Calculated properties

crystal & symmetry & measured & functional & result \\
\hline
YbNi$_4$P$_2$ & P4$_2$/mnm, no. 136 & - & r²SCAN & density 8.89 g cm⁻³; cohesion energy 4.73 eV per atom; electronic density of states at the Fermi level N(E$_F$) 0.82 per eV per atom \\
MnTi2VO8 & Cm & - & PBE & density 4.29 g cm⁻³; energy relative to competing phases 63 meV per atom; cohesion energy 6.24 eV per atom \\
PbO$_2$ & Pnma, no. 62 & PbO2 (P42/mnm): cohesive energy 970.7 kJ/mol, or 3.354 eV per atom (298 K); PbO2 (plattnerite, P42/mnm): density 9.63 g/cm³ (calculated from X-ray cell) & r²SCAN & density 9.00 g cm⁻³; energy relative to competing phases 64 meV per atom; cohesion energy 3.73 eV per atom \\
inverse perovskite Ti$_3$InN & - & density 6.15 g/cm³ (cubic, X-ray density) & r²SCAN & density 6.13 g cm⁻³; energy relative to competing phases 8 meV per atom; cohesion energy 5.22 eV per atom; electronic density of states at the Fermi level N(E$_F$) 0.43 per eV per atom \\
CsPt$_2$Te$_3$ & R-3m, no. 166 & - & r2SCAN+rVV10 & density 7.73 g cm⁻³; energy relative to competing phases -36 meV per atom; cohesion energy 4.10 eV per atom \\
Cs3LuCl6 & P21/c & - & r²SCAN & density 3.45 g cm⁻³; energy relative to competing phases 24 meV per atom; cohesion energy 3.87 eV per atom \\
RbPt$_2$S$_3$ & R-3m, no. 166 & - & r2SCAN+rVV10 & density 6.66 g cm⁻³; energy relative to competing phases -49 meV per atom; cohesion energy 4.51 eV per atom \\
Co$_4$PtP & P3m1, no. 156 & - & r²SCAN & density 10.94 g cm⁻³; energy relative to competing phases 226 meV per atom; cohesion energy 4.73 eV per atom; electronic density of states at the Fermi level N(E$_F$) 0.75 per eV per atom \\
CeFeRuB6 & Imm2 & - & r²SCAN & density 7.07 g cm⁻³; energy relative to competing phases 49 meV per atom; cohesion energy 6.26 eV per atom; electronic density of states at the Fermi level N(E$_F$) 0.30 per eV per atom \\
CsNiPdF$_5$ & Imma, no. 74 & - & r2SCAN+U & density 5.07 g cm⁻³; energy relative to competing phases -13 meV per atom \\
Ca$_3$GeO & Pnma, no. 62 & - & PBE & density 3.26 g cm⁻³; energy relative to competing phases -14 meV per atom; cohesion energy 4.08 eV per atom \\
BaThS$_6$ & Pm-3, no. 200 & - & r²SCAN & density 5.19 g cm⁻³; energy relative to competing phases 40 meV per atom; cohesion energy 4.70 eV per atom \\
LiFe$_3$O$_5$ & Cc, no. 9 & - & PBE & density 3.66 g cm⁻³; energy relative to competing phases 31 meV per atom; cohesion energy 4.98 eV per atom \\
BiOI & R-3m, no. 166 & BiOI (tetragonal, P4/nmm): density 7.922 g/cm³ (298 K) & r2SCAN+rVV10 & density 7.67 g cm⁻³; energy relative to competing phases 132 meV per atom; cohesion energy 3.25 eV per atom \\
NaNb$_3$O$_8$ & Pccm, no. 49 & - & r²SCAN & density 5.48 g cm⁻³; energy relative to competing phases 121 meV per atom; cohesion energy 6.32 eV per atom \\
UZr$_2$TaN$_4$ & R3m, no. 160 & - & r²SCAN & density 11.16 g cm⁻³; cohesion energy 7.15 eV per atom; electronic density of states at the Fermi level N(E$_F$) 0.38 per eV per atom \\